Calculated properties

NiFe2Mn (P3m1), (11-20) facet, 4.9 Å thin film by hybrid DFT (HSE06) -> theoretical band gap 0.00 eV
NbIr3AlSi (I4/mmm) by MACE-MPA-0 (machine-learned potential) -> shear sound speed (polycrystalline) 2.864 km/s, Debye characteristic temperature from elastic data 394.4 K
Mo3NbTa4 (Pmmm), neutral Nb vacancy defect, 32-atom supercell, elemental reference states by hybrid DFT (HSE06) (remark: doubtful: it includes the strain energy of another functional's geometry) -> defect formation energy 3.41 eV
ordered Cd0.875Hg0.125Se0.875Te0.125 (Cm), neutral Cd vacancy defect (site 1 of 7), 32-atom supercell, elemental reference states by DFT-LDA (remark: doubtful: it includes the strain energy of another functional's geometry) -> defect formation energy 3.05 eV